ωB97M-V/SMD//B3LYP-D4 with no outer waters predicts that the [Hf(C3H2O4)2(OH)2]²⁻ anion in water (octahedral, singlet, ligand bound by 4 carboxyl O; ligand, in any protonation state: malonate) has a partial charge on Hf from IAO population analysis of 1.68 e, a mean intrinsic atomic orbital charge per malonate ligand of -1.36 e, an average IAO charge per hydroxide ligand of -0.48 e and a most positive H atomic charge (IAO) of 0.397 e.